Crystal	Method	Result
cyclo[CH(SiI2)CHCHCHCH] adsorbed on RuSi(110) (CsCl structure) with mixed Ru/Si termination	rev-vdW-DF2	shortest bond from adsorbate Si to surface Ru 2.35 Å; shortest bond from adsorbate Si to surface Si 2.82 Å; shortest bond from adsorbate I to surface Ru 2.83 Å; shortest bond from adsorbate C to surface Ru 2.27 Å; longest I-Si bond length within the adsorbate 2.64 Å; Si-C bond length within the adsorbate 1.95 Å
SiFCH3 on the (0001) surface of ruthenium	rev-vdW-DF2	shortest bond from adsorbate Si to surface Ru 2.40 Å; C-H bond length within the adsorbate 1.10 Å; C-Si bond length within the adsorbate 1.87 Å; Si-F bond length within the adsorbate 1.67 Å